Computed values

With r²SCAN, we obtain for monoclinic Y2PtGa3 [Cm] a PDOS(E_F) of yttrium 4d orbitals per eV per atom of Y of 0.55, a PDOS(E_F) of platinum 5d orbitals per eV per atom of Pt of 0.18, a PDOS(E_F) of gallium 4s orbitals per eV per atom of Ga of 0.028 and a PDOS(E_F) of gallium 4p orbitals per eV per atom of Ga of 0.27.

Calculations on monoclinic La3Ce2PuN6 [C2/m] with r²SCAN yield a PDOS(E_F) of nitrogen 2p orbitals per eV per atom of N of 0.037.

With r²SCAN+rVV10, we obtain for monoclinic CaLa5Sb6 [C2/m] a PDOS(E_F) of calcium 3d orbitals per eV per atom of Ca of 0.16, a PDOS(E_F) of lanthanum 5d orbitals per eV per atom of La of 0.16, a PDOS(E_F) of lanthanum 4f orbitals per eV per atom of La of 0.085, a PDOS(E_F) of antimony 5s orbitals per eV per atom of Sb of 0.002 and a PDOS(E_F) of antimony 5p orbitals per eV per atom of Sb of 0.58.

With r²SCAN, we obtain for orthorhombic Y4IrCu3 [Pmm2] a PDOS(E_F) of yttrium 4d orbitals per eV per atom of Y of 0.87, a PDOS(E_F) of iridium 5d orbitals per eV per atom of Ir of 0.22 and a PDOS(E_F) of copper 3d orbitals per eV per atom of Cu of 0.072.

With r²SCAN, we obtain for BaIrZn3 [Imma] a PDOS(E_F) of barium 5d orbitals per eV per atom of Ba of 0.74, a PDOS(E_F) of iridium 5d orbitals per eV per atom of Ir of 0.23 and a PDOS(E_F) of zinc 3d orbitals per eV per atom of Zn of 0.010.

With r²SCAN, we obtain for orthorhombic La3MoC3 [Cmcm] a PDOS(E_F) of lanthanum 5d orbitals per eV per atom of La of 0.39, a PDOS(E_F) of lanthanum 4f orbitals per eV per atom of La of 0.034, a PDOS(E_F) of molybdenum 4d orbitals per eV per atom of Mo of 0.29 and a PDOS(E_F) of carbon 2p orbitals per eV per atom of C of 0.081.

With r²SCAN, we obtain for orthorhombic Ru3Ir [Pmm2] a PDOS(E_F) of ruthenium 4d orbitals per eV per atom of Ru of 0.79 and a PDOS(E_F) of iridium 5d orbitals per eV per atom of Ir of 0.57.

Calculations on orthorhombic CrFeB2 [Pmc21] with r²SCAN yield a PDOS(E_F) of chromium 3d orbitals per eV per atom of Cr of 0.96, a PDOS(E_F) of iron 3d orbitals per eV per atom of Fe of 0.53 and a PDOS(E_F) of boron 2p orbitals per eV per atom of B of 0.079.

With r²SCAN, we obtain for tetragonal HfZrPt4Zn2 [P4/mmm] a PDOS(E_F) of hafnium 5d orbitals per eV per atom of Hf of 0.14, a PDOS(E_F) of zirconium 4d orbitals per eV per atom of Zr of 0.26, a PDOS(E_F) of platinum 5d orbitals per eV per atom of Pt of 0.070 and a PDOS(E_F) of zinc 3d orbitals per eV per atom of Zn of 0.002.

Calculations on tetragonal Zr4RhGa [I422] with r²SCAN yield a PDOS(E_F) of zirconium 4d orbitals per eV per atom of Zr of 0.78, a PDOS(E_F) of rhodium 4d orbitals per eV per atom of Rh of 0.31, a PDOS(E_F) of gallium 4s orbitals per eV per atom of Ga of 0.032 and a PDOS(E_F) of gallium 4p orbitals per eV per atom of Ga of 0.18.

Calculations on rhombohedral Mg4Ag2Zn [R-3m] with r²SCAN yield a PDOS(E_F) of silver 4d orbitals per eV per atom of Ag of 0.020 and a PDOS(E_F) of zinc 3d orbitals per eV per atom of Zn of 0.004.

Calculations on orthorhombic Sc4CoSe [Pnma] with r²SCAN yield a PDOS(E_F) of scandium 3d orbitals per eV per atom of Sc of 0.75, a PDOS(E_F) of cobalt 3d orbitals per eV per atom of Co of 0.39 and a PDOS(E_F) of selenium 4p orbitals per eV per atom of Se of 0.028.

With r²SCAN, we obtain for orthorhombic ZrCoGe3 [Cmmm] a PDOS(E_F) of zirconium 4d orbitals per eV per atom of Zr of 0.52, a PDOS(E_F) of cobalt 3d orbitals per eV per atom of Co of 0.51, a PDOS(E_F) of germanium 4s orbitals per eV per atom of Ge of 0.020 and a PDOS(E_F) of germanium 4p orbitals per eV per atom of Ge of 0.12.

With r²SCAN, we obtain for orthorhombic V3NiRu2 [Cmmm] a PDOS(E_F) of vanadium 3d orbitals per eV per atom of V of 0.99, a PDOS(E_F) of nickel 3d orbitals per eV per atom of Ni of 0.45 and a PDOS(E_F) of ruthenium 4d orbitals per eV per atom of Ru of 0.35.

Calculations on Nb3Mo3AlSn [R3] with r²SCAN yield a PDOS(E_F) of niobium 4d orbitals per eV per atom of Nb of 0.63, a PDOS(E_F) of molybdenum 4d orbitals per eV per atom of Mo of 0.48, a PDOS(E_F) of aluminum 3p orbitals per eV per atom of Al of 0.18, a PDOS(E_F) of tin 5s orbitals per eV per atom of Sn of 0.016 and a PDOS(E_F) of tin 5p orbitals per eV per atom of Sn of 0.12.

With r²SCAN, we obtain for ScMg2Au3 [P-3m1] a PDOS(E_F) of scandium 3d orbitals per eV per atom of Sc of 0.96 and a PDOS(E_F) of gold 5d orbitals per eV per atom of Au of 0.064.

With r²SCAN, we obtain for orthorhombic Mn4AsP3 [Pmm2] a PDOS(E_F) of manganese 3d orbitals per eV per atom of Mn of 0.54, a PDOS(E_F) of arsenic 4s orbitals per eV per atom of As of 0.036, a PDOS(E_F) of arsenic 4p orbitals per eV per atom of As of 0.29 and a PDOS(E_F) of phosphorus 3p orbitals per eV per atom of P of 0.20.

With r²SCAN, we obtain for orthorhombic Mg6Pd5Cu [Immm] a PDOS(E_F) of palladium 4d orbitals per eV per atom of Pd of 0.19 and a PDOS(E_F) of copper 3d orbitals per eV per atom of Cu of 0.081.

With r²SCAN, we obtain for CaCuGaGe2 [I-4m2] a PDOS(E_F) of calcium 3d orbitals per eV per atom of Ca of 0.15, a PDOS(E_F) of copper 3d orbitals per eV per atom of Cu of 0.079, a PDOS(E_F) of gallium 4s orbitals per eV per atom of Ga of 0.11, a PDOS(E_F) of gallium 4p orbitals per eV per atom of Ga of 0.12, a PDOS(E_F) of germanium 4s orbitals per eV per atom of Ge of 0.059 and a PDOS(E_F) of germanium 4p orbitals per eV per atom of Ge of 0.18.

With r²SCAN, we obtain for orthorhombic ZrTi5Pd6 [Cmmm] a PDOS(E_F) of zirconium 4d orbitals per eV per atom of Zr of 0.89, a PDOS(E_F) of titanium 3d orbitals per eV per atom of Ti of 1.29 and a PDOS(E_F) of palladium 4d orbitals per eV per atom of Pd of 0.28.

Calculations on La2NiGe [P21/m] with r²SCAN yield a PDOS(E_F) of lanthanum 5d orbitals per eV per atom of La of 0.92, a PDOS(E_F) of lanthanum 4f orbitals per eV per atom of La of 0.078, a PDOS(E_F) of nickel 3d orbitals per eV per atom of Ni of 0.37, a PDOS(E_F) of germanium 4s orbitals per eV per atom of Ge of 0.019 and a PDOS(E_F) of germanium 4p orbitals per eV per atom of Ge of 0.32.

Calculations on Sr2YPtO6 [Fm-3m] with r²SCAN yield a PDOS(E_F) of strontium 4d orbitals per eV per atom of Sr of 0.070, a PDOS(E_F) of yttrium 4d orbitals per eV per atom of Y of 0.023, a PDOS(E_F) of platinum 5d orbitals per eV per atom of Pt of 1.46 and a PDOS(E_F) of oxygen 2p orbitals per eV per atom of O of 0.35.

Calculations on monoclinic Pt8Cu2Ga [C2/m] with r²SCAN yield a PDOS(E_F) of platinum 5d orbitals per eV per atom of Pt of 0.78, a PDOS(E_F) of copper 3d orbitals per eV per atom of Cu of 0.24, a PDOS(E_F) of gallium 4s orbitals per eV per atom of Ga of 0.051 and a PDOS(E_F) of gallium 4p orbitals per eV per atom of Ga of 0.16.

Calculations on Pt3Ga [I4/mcm] with r²SCAN yield a PDOS(E_F) of platinum 5d orbitals per eV per atom of Pt of 0.63, a PDOS(E_F) of gallium 4s orbitals per eV per atom of Ga of 0.077 and a PDOS(E_F) of gallium 4p orbitals per eV per atom of Ga of 0.070.